formula, symmetry, system, functional, energy of formation [eV]
MnRu2Ga3, P4/nmm, "neutral Mn monovacancy, manganese chemical potential at its upper limit", r2SCAN meta-GGA, 0.13
ZrMoN2, Pnma, "neutral N monovacancy, nitrogen chemical potential at its upper limit", r2SCAN meta-GGA, 2.25
MoNiPt, Pmmn, "neutral Ni monovacancy, nickel chemical potential at its upper limit", r2SCAN meta-GGA, 2.05
Li3Sr3MgGa5Al8N16, P1, "neutral Ga monovacancy, gallium chemical potential at its upper limit", r2SCAN meta-GGA, -0.60